First-principles data

We ran HSE06 hybrid DFT on silicon substituting for arsenic (Si_As) in orthorhombic CuZnAs [Cmc2_1, No. 36] (1 in 8) and found that its substitution energy is 0.83 eV.
We ran HSE06 hybrid DFT on sodium substituting for cadmium (Na_Cd) in monoclinic Pb3CdS2Te2 [Pm, No. 6] (1 in 4) (remark: doubtful: it includes the strain energy of another functional's geometry) and found that its substitution energy is -0.72 eV.
When Fe substituting for Ni in NiCo2S4 [I41/amd] (1 in 4) is calculated with GGA-PBEsol, the substitution energy is 0.33 eV.
We ran GGA-PBEsol on germanium substituting for gallium (Ge_Ga) in cubic V6IrGa [Pm-3, No. 200] (1 in 4) and found that its substitution energy is -0.47 eV.
We ran HSE06 hybrid DFT on Rb substituting for Ba in Li2BaCaP2 [P-3m1] (1 in 4) (remark: doubtful: it includes the strain energy of another functional's geometry) and found that its substitution energy is 2.72 eV.
We ran r2SCAN meta-GGA on silicon substituting for aluminum (Si_Al) (site 2 of 2) in trigonal Zr8Al4CN3 [P-3m1, No. 164] (1 in 12) and found that its substitution energy is -0.11 eV.
When hafnium substituting for titanium (Hf_Ti) in trigonal TiNbAlC [P-3m1, No. 164] (1 in 8) is calculated with SevenNet-l3i5 (machine-learned potential), the substitution energy is 0.23 eV.
When cadmium substituting for zinc (Cd_Zn) in rhombohedral ZnMn3O7 [R-3, No. 148] (1 in 4) is calculated with r2SCAN+rVV10 (remark: not the ground state; doubtful: it includes the strain energy of another functional's geometry), the substitution energy is 1.02 eV.
We ran r2SCAN+D3(BJ)-ATM on Si substituting for Bi in LaBiAl2O6 [Imm2] (1 in 4) and found that its substitution energy is -0.14 eV.
We ran r2SCAN meta-GGA on magnesium substituting for silver (Mg_Ag) in rhombohedral silver indium diselenide (AgInSe2) [R-3m, No. 166] (1 in 7) and found that its substitution energy is -2.35 eV.
We ran MS-B86bl on phosphorus substituting for arsenic (P_As) (next to 6 Os and 3 Zr) in trigonal ZrOsAs [P31m, No. 157] (1 in 9) (remark: doubtful: it includes the strain energy of another functional's geometry) and found that its substitution energy is -0.77 eV.
We ran HSE06 hybrid DFT on tin substituting for vanadium (Sn_V) in monoclinic Sr2VN3 [C2/c, No. 15] (1 in 4) (remark: doubtful: it includes the strain energy of another functional's geometry) and found that its substitution energy is 6.45 eV.